DFT results

Task: estimate the PW91 result for copper replacing nickel (Cu_Ni) in CaNi₂Si (P6₃/mmc, No. 194) (site fraction 1/16) (remark: doubtful: it includes the strain energy of another functional's geometry).
Answer: substitution energy 0.39 eV

Q: What does DFT (PBE) give for a neutral missing copper atom (v_Cu) in delafossite CuScO₂ (R3̄m, No. 166) (vs. pure elements, 28 atoms/cell)?
A: The formation energy is 1.15 eV.

Task: estimate the PBE0@PBE result for the (112̄0) face of PbSnSeTe (R3m, No. 160) (8.9 Å slab).
Answer: electron affinity 3.35 eV

Q: What does DFT (PBEsol) give for the (001) surface of HfSe2 (P21/c) (6.6 Å film)?
A: The electron affinity is 4.75 eV.